Computed values

With HSE06 (relaxed in HSE06), we obtain for H_i in amorphous InGaZnO₄ (168-atom sample no. 5) (remark: a learned potential made the glass; not checked against measurements; the RPA puts such levels lower in energy) a charge transition level ε(+1/-1) below the CBM using the lowest-energy site of each charge state (-1 state restricted to the hydride) of -0.70 eV and an E_C − ε(+1/-1) with each charge state at its lowest-energy site of -0.22 eV.